First-principles data

non-crystalline Nb2O5, reaction Nb-O + NH3 → Nb-NH2 + H-O of one molecule with one Nb-O bond, at one 3.39 Å Nb–O bond chosen for a low-energy transition state, attacked Nb bonded to 5 O, leaving O bonded to 2 Nb at 113° and 134° to that bond, before the molecule arrives by r²SCAN+rVV10 (remark: a learned potential made the glass) -> Bader effective charge of the Nb being attacked 2.77 e, Bader effective charge of the departing O atom -1.08 e